Relaxed structures from a DFT study of Al on Zn's site near the interface of amorphous Al2O3 on amorphous InGaZn4O7

They can include metastable forms and reference structures, such as a clean host or a free molecule. Learned potentials proposed many of the starting structures, and made any amorphous part.

A periodic cell (Al105Ga22In22O310Zn87, charge +1), relaxed in HSE06:
546
Lattice="11 11 0 -11 11 0 0 0 25.5228" pbc="T T T"
Al 3.626 12.357 0.008
Zn 3.563 15.456 0.032
Al -7.284 12.46 0.116
O -5.364 15.041 0.136
O -2.578 18.628 0.139
O -2.433 7.739 0.153
O -8.762 11.515 0.246
Zn 0.542 12.293 0.176
O 5.522 14.903 0.167
Al -0.25 4.447 0.254
Al -0.335 15.505 0.308
Zn 2.214 6.987 0.386
Zn -0.48 7.853 0.4
Zn 5.085 8.612 0.364
Zn -5.923 8.655 0.38
Zn 2.144 18.102 0.393
Ga -4.296 11.516 0.509
Ga 6.649 11.465 0.488
In -3.646 16.689 0.538
In -3.395 5.799 0.636
O -3.955 9.748 0.577
O 6.993 9.69 0.56
O 3.203 8.833 0.767
O -7.813 8.948 0.788
Zn -0.825 18.291 0.931
Zn 8.661 13.251 1.348
O 3.015 5.612 1.404
O 6.004 7.142 1.444
O -4.985 7.222 1.396
Zn -2.354 13.317 1.439
O 2.986 16.709 1.381
O -0.428 1.4 1.554
O 3.988 12.833 1.675
O -0.554 12.54 1.828
O -6.938 12.972 1.758
O -3.181 3.911 2.034
O -0.06 4.359 2.028
O 0.877 7.556 2.073
In -3.238 8.427 2.096
In 7.72 8.409 2.095
O 6.908 12.326 2.087
O -4.069 12.388 2.118
O -3.215 15.053 2.074
O -0.113 15.446 2.093
O 0.862 18.587 2.109
In 5.746 14.171 2.236
In -5.229 14.218 2.341
Zn -6.519 6.523 2.358
Zn 4.433 6.513 2.417
Zn 1.361 5.643 2.537
O -2.372 6.523 2.502
O -2.036 17.689 2.533
Zn 2.365 8.894 2.614
Zn 1.396 16.672 2.576
Zn -8.601 8.907 2.655
Zn -0.252 10.872 2.806
Zn 10.771 10.866 2.757
O -1.442 9.326 2.934
O -1.474 20.39 2.881
O 1.699 10.678 2.983
Ga 3.072 11.94 3.027
Ga -7.908 11.967 3.036
Zn 0.382 2.737 3.08
O -9.283 10.68 3.075
Zn 0.359 13.763 3.162
O 4.867 4.873 3.342
O 4.886 15.862 3.27
Zn -0.474 7.689 3.548
In -2.068 4.786 3.621
O -7.187 7.901 3.626
O 3.788 7.914 3.628
O 6.948 9.537 3.616
O -4.022 9.57 3.617
In -1.983 15.858 3.628
Zn -0.504 18.76 3.65
O 2.198 2.434 3.783
O -6.561 11.023 3.824
O 4.418 11.004 3.84
Zn 6.315 11.636 3.839
O 2.209 13.435 3.776
Zn -4.652 11.636 3.86
O 5.57 13.538 4.338
O 1.957 5.449 4.419
Zn -5.68 8.92 4.438
O -5.389 13.532 4.386
O 1.986 16.443 4.443
Zn 5.279 8.941 4.452
Ga 8.643 10.005 4.534
O -0.764 3.358 4.606
Ga -2.347 9.983 4.578
In 3.47 14.839 4.614
In 3.423 3.856 4.665
O 10.282 11.171 4.727
O -0.762 14.385 4.675
Zn -5.236 5.701 4.809
O -0.719 11.136 4.779
O 0.924 8.359 4.869
Zn -5.245 16.718 4.871
O 0.944 19.37 4.894
O -1.027 6.261 4.978
Zn 2.603 7.3 5.084
O -0.994 17.253 5.079
Zn 2.628 18.294 5.091
Zn -10.001 10.321 5.242
O -3.396 16.047 5.232
O -3.411 4.999 5.267
Zn 0.966 10.289 5.322
O 7.675 11.392 5.335
O -3.304 11.393 5.364
O -4.651 7.347 5.549
O 6.356 7.369 5.586
O -2.013 19.579 5.646
In 0.386 4.799 5.705
O -2.058 8.582 5.733
Zn -6.72 11.454 5.722
Zn 4.26 11.468 5.722
In 0.422 15.805 5.757
Ga -2.878 6.839 5.893
Zn -1.571 12.524 5.936
Zn 9.428 12.521 5.919
Ga -2.862 17.859 5.906
O -6.353 15.623 6.1
O 4.657 15.629 6.068
O -5.887 9.731 6.186
O 5.079 9.737 6.208
O -8.57 11.22 6.211
O 2.418 11.219 6.218
In -4.529 14.213 6.192
In 6.457 14.208 6.174
In -0.268 7.895 6.605
In -0.257 18.905 6.64
O 1.821 3.577 6.655
O 1.834 14.574 6.691
O 3.251 7.718 6.849
Zn -4.355 10.796 6.92
Zn 6.634 10.799 6.905
O 3.257 18.732 6.858
Zn 1.54 1.652 7.045
O -5.611 12.446 7.025
O 5.38 12.452 7.012
Zn 1.541 12.657 7.06
O 8.198 13.438 7.126
O -2.793 13.454 7.143
Zn -5.663 8.132 7.239
Zn 5.351 8.136 7.253
O 0.569 6.126 7.401
O 0.725 9.481 7.43
Zn 2.797 9.577 7.449
O 0.596 17.143 7.45
Zn -8.233 9.585 7.459
O 0.723 20.497 7.45
O -0.289 1.472 7.579
O -0.288 12.463 7.593
O -2.24 6.907 7.708
O -2.216 17.969 7.714
Zn 4.7 5.106 7.99
Zn 4.698 16.109 7.96
Zn 2.335 6.774 8.233
O -4.719 15.044 8.187
O 6.269 15.035 8.175
Zn 2.358 17.779 8.254
O 6.774 9.633 8.439
Zn -1.293 2.852 8.542
Ga 1.976 3.835 8.52
O -5.389 6.748 8.536
O 5.617 6.747 8.548
O -4.225 9.629 8.452
Ga 1.99 14.834 8.546
Zn 0.045 10.821 8.646
Zn -6.751 12.177 8.58
Zn 4.25 12.181 8.58
Zn -1.279 13.855 8.552
Zn 0.047 21.841 8.653
Zn -3.688 5.622 8.844
Zn -3.993 13.364 8.808
Zn 7.003 13.367 8.802
O -7.155 10.297 8.926
O 3.85 10.298 8.929
O -8.43 13.123 8.893
O 2.572 13.114 8.904
Zn -3.677 16.631 8.861
Zn -0.742 5.708 8.958
Zn -0.72 16.715 8.983
O 3.122 5.119 9.115
In -2.654 8.504 9.144
O 3.142 16.118 9.122
In 8.342 8.527 9.169
O -2.206 4.463 9.339
O -2.192 15.475 9.338
O 0.404 4.003 9.417
O 0.414 14.997 9.439
O -1.487 10.124 9.698
O 9.519 10.14 9.702
O 2.341 7.754 9.836
O -5.304 12.403 9.936
O 5.695 12.405 9.935
O 2.358 18.751 9.86
Zn -5.283 10.235 10.098
Zn 5.707 10.24 10.089
O -2.426 13.044 10.079
O 8.566 13.045 10.073
O 1.18 10.959 10.248
O -0.549 7.127 10.257
O -9.815 10.973 10.254
O -0.54 18.134 10.281
O -3.452 7.084 10.41
Zn -5.463 7.272 10.403
Zn 5.539 7.275 10.409
O -3.449 18.088 10.418
In -8.139 9.616 10.7
In 2.855 9.61 10.695
Ga -2.424 11.372 10.828
Ga 8.574 11.38 10.83
In -8.844 12.695 10.985
In 2.146 12.685 10.986
Ga -2.575 3.678 11.111
Ga 1.09 7.266 11.057
Ga -2.563 14.677 11.112
Ga 1.1 18.271 11.077
Zn 3.475 5.102 11.246
O -6.227 8.84 11.245
O 4.768 8.84 11.242
Zn 3.48 16.1 11.249
Zn 0.412 4.398 11.388
Zn -0.207 9.972 11.404
O -3.812 10.388 11.379
O 7.191 10.373 11.356
Ga -5.583 13.466 11.4
Ga 5.405 13.473 11.397
O -4.383 14.891 11.352
O 6.607 14.895 11.357
Zn 0.421 15.396 11.407
Zn -0.201 20.99 11.412
O -7.284 14.18 11.501
O 3.703 14.176 11.492
Zn -2.012 6.955 11.735
Zn -2.004 17.962 11.745
O -1.396 4.933 11.844
O -7.513 11.316 11.83
O 3.478 11.31 11.828
O -1.391 15.931 11.846
O 1.711 5.775 12.043
O -6.047 6.144 11.952
O 4.952 6.142 11.95
O 1.203 8.809 12.045
O 1.209 19.824 12.05
O 1.715 16.773 12.055
O 0.739 2.66 12.163
O -1.196 11.429 12.172
O 9.799 11.442 12.175
O 0.737 13.651 12.169
O -1.587 8.65 12.652
O -1.586 19.666 12.653
Zn -4.53 5.293 12.791
Zn -4.521 16.296 12.777
O -2.545 2.635 12.887
O -2.531 13.634 12.894
Zn -6.267 7.85 12.989
Zn 4.739 7.853 12.987
Zn -3.247 9.582 13.039
Zn 7.754 9.596 13.031
Ga -0.81 1.989 13.138
O -5.362 12.63 13.139
O 5.628 12.634 13.133
Ga -0.805 12.973 13.133
Al -6.878 11.531 13.432
Al 4.116 11.54 13.425
O -3.002 6.236 13.621
O -2.995 17.244 13.608
Zn 0.029 8.583 13.699
Zn 0.03 19.592 13.697
Zn -1.334 5.284 13.799
Zn -1.331 16.283 13.8
O 3.01 7.544 13.882
O 3.009 18.535 13.892
Al 2.01 6.082 14.033
Al 2.003 17.075 14.043
O -4.658 8.323 14.12
O 6.352 8.341 14.104
Ga -3.878 13.423 14.119
Ga 7.112 13.422 14.118
Zn -6.687 14.261 14.075
Zn 4.308 14.256 14.108
Zn 1.573 2.686 14.154
O 2.723 4.437 14.225
O 0.223 6.669 14.234
Zn 1.567 13.694 14.167
O 2.73 15.436 14.243
O 0.218 17.679 14.222
O 4.23 9.993 14.346
O -7.801 12.667 14.296
O 3.188 12.665 14.297
O -4.808 15.07 14.335
O 0.201 1.244 14.425
O -0.482 3.724 14.397
O -6.773 9.983 14.355
O 0.193 12.251 14.439
O -0.454 14.741 14.403
O 6.179 15.066 14.354
O -3.782 10.628 14.627
O 7.212 10.661 14.609
Al 2.858 8.928 14.95
O 1.24 9.636 14.854
O 1.243 20.629 14.862
Al -3.436 7.308 14.986
Al -8.143 8.913 14.966
Al -3.424 18.324 14.969
Al -5.207 9.755 15.267
Al 5.797 9.776 15.252
Al -10.632 11.005 15.572
Al 0.368 11.008 15.58
O -3.199 12.888 15.774
O 7.793 12.9 15.773
O -1.944 18.825 15.837
O -1.968 7.828 15.857
O 4.341 5.697 15.992
O 1.827 6.024 15.987
O -1.285 10.426 15.981
O 9.709 10.427 15.965
Al -2.875 11.179 15.998
Al 8.126 11.194 15.986
Al -5.108 15.787 16.049
O 4.339 16.698 16.034
O 1.795 17.003 15.984
Al 0.167 17.723 16.046
Al -0.254 3.771 16.113
Al 2.961 4.444 16.134
Al 0.185 6.71 16.059
Al -0.237 14.794 16.12
Al 5.886 15.774 16.076
O -4.188 6.369 16.247
O -6.403 14.256 16.153
O 4.581 14.255 16.183
Al 2.946 15.458 16.16
O -4.193 17.39 16.223
O 1.485 3.269 16.253
O 1.491 14.266 16.277
O -0.901 5.418 16.589
O -7.828 8.387 16.608
O 3.179 8.414 16.594
O -5.664 11.161 16.56
O 5.317 11.176 16.566
O -0.909 16.431 16.587
O -4.656 8.889 16.722
O 6.39 8.925 16.695
O -3.614 4.154 17.001
Al -1.276 8.964 16.981
O -3.606 15.173 16.973
Al -1.272 19.968 16.968
O 0.324 8.19 17.071
O -10.107 11.555 17.075
O 0.906 11.555 17.08
Al -6.149 12.789 17.093
Al 4.827 12.794 17.133
O 0.323 19.187 17.079
O -1.161 2.875 17.256
O -1.154 13.899 17.256
Al 3.489 6.504 17.38
Al 3.522 17.5 17.435
Al 1.615 2.014 17.523
Al -2.459 5.368 17.546
Al 7.947 13.53 17.54
Al -3.034 13.554 17.517
Al -2.46 16.383 17.54
Al 1.608 13.017 17.552
O -3.268 10.997 17.74
O 7.725 11.052 17.733
Al -4.589 7.45 17.817
Al 6.408 7.472 17.779
Al 1.912 8.651 17.829
O 3.058 4.739 17.913
O -7.711 12.547 17.908
O 3.046 15.746 17.949
Al 1.91 19.628 17.853
Al -4.925 10.235 17.985
Al 6.076 10.264 17.975
O 3.275 12.55 17.972
O -4.824 13.345 18.189
O 6.149 13.351 18.233
O 5.007 6.57 18.408
O -5.973 6.54 18.468
O -3.221 6.598 18.578
O 2.402 7.192 18.62
O -3.228 17.621 18.559
O -1.519 9.433 18.682
O 2.446 18.199 18.665
O -1.54 20.452 18.659
O -8.757 10.036 18.813
O 2.208 10.028 18.844
O 1.091 2.952 18.919
O 1.077 13.969 18.942
Al -0.807 3.077 19.101
O -1.83 4.582 19.108
O -5.046 8.819 19.106
O 5.953 8.833 19.056
O -2.214 12.905 19.087
O 8.78 12.912 19.111
Al -0.82 14.097 19.111
O -1.84 15.603 19.104
Al -2.065 11.143 19.24
Al 8.926 11.151 19.241
Al -7.662 11.354 19.204
O -5.909 11.143 19.313
O 5.079 11.138 19.331
Al 3.318 11.332 19.253
Al 2.5 4.192 19.459
Al 2.473 15.207 19.495
Al -5.249 14.118 19.693
Al 5.72 14.124 19.739
Al 5.171 5.941 20.044
O -4.555 15.716 20.04
O -4.561 4.713 20.094
O 1.126 5.282 20.077
Al -5.83 5.949 20.125
Al -1.01 8.509 20.081
O -7.048 14.128 20.058
O 3.925 14.172 20.133
O 1.131 16.326 20.115
Al -2.824 16.67 20.145
O 0.729 19.421 20.074
Al -0.992 19.545 20.052
Al -2.822 5.626 20.157
O 0.715 8.403 20.157
O 10.685 11.25 20.247
Al 2.009 6.954 20.325
O -0.323 11.253 20.272
Al -9.79 10.145 20.375
Al 1.179 10.134 20.431
Al 2.029 17.99 20.371
O -1.701 7.012 20.486
Al 5.007 8.662 20.54
O -1.68 18.05 20.464
O 3.554 5.585 20.615
Al -5.99 8.669 20.605
O -3.242 10.815 20.568
O 7.746 10.806 20.564
O -8.55 11.473 20.728
O 3.543 16.652 20.704
Al -4.897 11.359 20.838
O 2.448 11.409 20.795
O -0.461 3.008 20.948
Al 6.093 11.354 20.868
O 3.286 8.337 20.97
O -7.726 8.404 21.03
O -0.484 14.048 20.957
O 5.822 7.176 21.147
O -5.092 13.083 21.115
O -5.201 7.181 21.246
O 5.87 13.079 21.159
Al 0.582 4.333 21.425
Al 0.547 15.381 21.447
O -1.433 20.234 21.647
Al -0.253 1.404 21.652
O -1.479 9.189 21.668
O -5.705 10.024 21.676
O 5.274 9.989 21.652
Al -0.251 12.438 21.661
Al -6.751 13.641 21.786
Al 4.233 13.666 21.867
O 2.205 3.716 22.019
O -2.616 5.538 22.035
O -2.628 16.595 22.01
O 1.822 6.62 22.132
O 2.162 14.801 22.076
Al -1.996 7.294 22.211
Al -2.588 10.498 22.236
Al 8.383 10.453 22.238
O 1.784 17.733 22.203
Al -1.966 18.349 22.188
O -9.954 10.006 22.258
O 0.954 10.058 22.371
Al 3.278 5.336 22.473
Al -8.607 11.309 22.5
O -1.749 12.13 22.53
O 9.249 12.102 22.537
Al 2.344 11.319 22.584
Al 3.246 16.408 22.556
Al 2.959 8.062 22.736
O -7.023 12.169 22.724
Al -8.133 8.172 22.802
O 3.937 12.172 22.794
O -6.294 15.088 22.756
O 4.684 15.125 22.84
O 1.098 1.554 22.947
O 7.601 8.014 22.918
O 1.076 12.622 22.913
O -0.198 4.755 22.98
Al 5.955 7.25 23.007
O -3.392 7.941 23.023
O -4.146 11.349 23.015
O 6.827 11.312 22.974
O -0.25 15.875 22.965
O 4.198 6.822 23.135
Al -5.077 7.264 23.122
Al -2.037 4.544 23.321
O -6.871 6.933 23.251
O -0.573 7.47 23.286
O -3.438 14.389 23.346
Al -2.065 15.618 23.321
O -0.603 18.573 23.328
Al -0.386 9.295 23.369
Al -5.903 10.631 23.397
Al 5.056 10.553 23.378
O 7.534 14.37 23.384
Al -0.346 20.402 23.354
O 3.258 9.832 23.475
Al 7.883 12.649 23.52
Al -3.074 12.678 23.548
Al 0.82 6.33 23.649
O -7.743 9.954 23.557
Al 1.729 3.215 23.746
Al 0.739 17.402 23.682
Al 1.649 14.264 23.774
O -2.029 9.95 23.902
O 8.955 9.92 23.914
Al -4.953 15.229 23.887
Al 6.033 15.23 23.998
O 2.274 5.05 24.06
O 5.739 8.848 24.082
O -5.249 8.921 24.109
O 2.235 16.145 24.11
O -4.458 16.891 24.062
O -4.483 5.894 24.217
O 1.934 7.843 24.217
O 1.745 19.096 24.298
Al 7.685 8.853 24.531
Al -3.297 8.899 24.558
O -7.856 13.783 24.729
O 3.009 13.779 24.792
O 0.387 21.341 24.841
Al 2.123 9.562 24.988
O 0.456 2.911 25.078
O -1.889 4.634 25.104
O 0.303 9.512 25.085
Al -8.851 9.781 25.051
O 5.054 11.404 25.065
O -5.911 11.486 25.103
O 0.36 14.113 25.05
O -1.96 15.721 25.116
O 8.014 12.438 25.237
O -2.954 12.524 25.273
O 0.353 6.066 25.405
O 2.183 11.323 25.443
O 0.304 17.098 25.441
Al 0.53 1.088 25.501
Zn 3.635 4.465 25.518
